DFT results

crystal, space group, system, method, remark, result
Co4MoZr, #216, -, r²SCAN, -, average DOS within approximately ±0.2 eV of the Fermi level 1.598 states/eV per atom; Drude plasma energy ħω_p averaged over directions 3.068 eV; ⟨ρλ⟩ (orientational average) 10.21 10⁻¹⁶ Ω m²
AlMg2Ru, #194, -, r²SCAN, -, average DOS within approximately ±0.2 eV of the Fermi level 0.441 states/eV per atom
Ru2SbTa, #123, -, MN15-L, -, average DOS within approximately ±0.2 eV of the Fermi level 0.866 states/eV per atom; average Fermi velocity 3.809 10⁵ m/s
GaMn2Ti, #225, under biaxial strain of -2.4% in the (001) plane, r²SCAN, doubtful, average DOS within approximately ±0.2 eV of the Fermi level 0.763 states/eV per atom; average Fermi velocity 3.826 10⁵ m/s; spin polarization P close to the Fermi level -21.51 %; max. atomic spin moment m_s 3.155 μB; strain energy per atom 6.084 meV atom⁻¹; avg. in-plane stress (+ = tension) -2.352 GPa
Ca4Pd, #221, -, LAK, -, average DOS within approximately ±0.2 eV of the Fermi level 0.678 states/eV per atom
CGaHf2, #166, uniaxially strained by -0.75% along [11-20], MS-B86bl, -, average DOS within approximately ±0.2 eV of the Fermi level 0.271 states/eV per atom; average Fermi velocity 6.542 10⁵ m/s
Cu3Rh2, #166, under biaxial strain of +1% in the (0001) plane, r2SCAN+SOC, -, average DOS within approximately ±0.2 eV of the Fermi level 0.863 states/eV per atom; strain energy per atom 3.075 meV atom⁻¹; avg. in-plane stress (+ = tension) 3.710 GPa
Li7Ni, #225, lattice parameters set to NiAg7 values, GGA-PBEsol, -, average DOS within approximately ±0.2 eV of the Fermi level 0.437 states/eV per atom; max. atomic spin moment m_s 0.000 μB
F2Rb, #139, -, r2SCAN+SOC, -, average DOS within approximately ±0.2 eV of the Fermi level 1.430 states/eV per atom; average Fermi velocity 1.134 10⁵ m/s
BeCu2, #139, lattice parameters set to BeAu2 values, r²SCAN, -, average DOS within approximately ±0.2 eV of the Fermi level 0.319 states/eV per atom; average Fermi velocity 9.057 10⁵ m/s; Drude plasma energy ħω_p averaged over directions 7.605 eV; intraband plasma energy for polarisation parallel to the basal plane 7.622 eV; ω_p ∥ c 7.570 eV; ⟨ρλ⟩ (orientational average) 8.657 10⁻¹⁶ Ω m²
CoNi2Al3, P-3m1, -, WC, -, average DOS within approximately ±0.2 eV of the Fermi level 0.645 states/eV per atom
IrTiZr, #74, -, revTPSS, -, average DOS within approximately ±0.2 eV of the Fermi level 0.785 states/eV per atom
TiW3, #225, -, revTPSS, -, average DOS within approximately ±0.2 eV of the Fermi level 0.802 states/eV per atom; average Fermi velocity 5.717 10⁵ m/s
Ge, -, external pressure of 2 GPa, GFN1-xTB (tight binding), -, average DOS within approximately ±0.2 eV of the Fermi level 0.029 states/eV per atom
IrPd3, #221, -, vdW-DF-cx, -, average DOS within approximately ±0.2 eV of the Fermi level 1.444 states/eV per atom; average Fermi velocity 3.556 10⁵ m/s
AlMoTi2, #225, lattice parameters set to MoMn2Al values, DFT-LDA, -, average DOS within approximately ±0.2 eV of the Fermi level 0.707 states/eV per atom; average Fermi velocity 3.241 10⁵ m/s
CuGaNSr, #129, -, SCAN, doubtful, average DOS within approximately ±0.2 eV of the Fermi level 0.281 states/eV per atom
B2 MnNi, -, uniaxially strained by +0.8% along [110], GGA-PBEsol, -, average DOS within approximately ±0.2 eV of the Fermi level 0.770 states/eV per atom; average Fermi velocity 3.297 10⁵ m/s; spin polarization P close to the Fermi level -63.09 %; max. atomic spin moment m_s 3.424 μB; strain energy per atom -0.521 meV atom⁻¹; σ_uniaxial (tensile > 0) -0.032 GPa
CGe2Si5, #160, -, r2SCAN+SOC, -, average DOS within approximately ±0.2 eV of the Fermi level 0.058 states/eV per atom
IrRu2, #139, -, r2SCAN+SOC, -, average DOS within approximately ±0.2 eV of the Fermi level 0.936 states/eV per atom
D019 Al3Y, -, -, GGA-PBEsol, -, average DOS within approximately ±0.2 eV of the Fermi level 0.378 states/eV per atom
Ba2Ge3Rh2Si3, #5, "uniaxial strain ∥ [001]: -2.25%, transverse dimensions constant", HSE, -, average DOS within approximately ±0.2 eV of the Fermi level 0.347 states/eV per atom; strain energy per atom 5.046 meV atom⁻¹; σ_uniaxial (tensile > 0) -3.722 GPa
C2Ge3Si4Zr, #44, -, GGA-PBEsol, -, average DOS within approximately ±0.2 eV of the Fermi level 0.301 states/eV per atom; Voigt–Reuss–Hill shear modulus 45.43 GPa; E_Hill 120.2 GPa; Poisson's ratio (Hill) 0.323; polycrystalline P-wave velocity 6.269 km s⁻¹; transverse wave speed c_T in a polycrystalline solid 3.207 km s⁻¹
In3Te, #166, -, LAK, -, average DOS within approximately ±0.2 eV of the Fermi level 0.407 states/eV per atom; average Fermi velocity 8.629 10⁵ m/s